Calculated properties

## dissociative electron capture by gaseous SiF3Br to give SiF3⁻ and atomic bromine
B2GP-PLYP-D3(BJ)//ωB97X-D3(BJ) results
remark: not checked against measurements
minimum energy thermochemically required for the reaction at 0 K: 1.86 eV

## gas-phase dissociative ionization e⁻ + MoO2Cl2(SMe2) → MoO2Cl2⁺ + Me2S + 2 e⁻
PBE0-D3(BJ)//ωB97X-D3(BJ) results
remark: not checked against measurements
minimum energy thermochemically required for the reaction at 0 K: 12.10 eV

## gas-phase ion-pair formation e⁻ + Nb(NtBu)H3 → Nb(NtBu)H2⁺ (rearranged) + H⁻ + e⁻
B2GP-PLYP-D3(BJ)//ωB97X-D3(BJ) results
remark: not checked against measurements; a ground state's spin is unsure
minimum energy thermochemically required for the reaction at 0 K: 9.71 eV

## gas-phase electron-impact dissociative ionization e + CHF=CF → CHFC⁺ + F + 2e, parent molecule: 1,2-difluorovinyl radical
ωB97M-V//ωB97X-D3(BJ) results
remark: not checked against measurements
minimum energy thermochemically required for the reaction at 0 K: 15.21 eV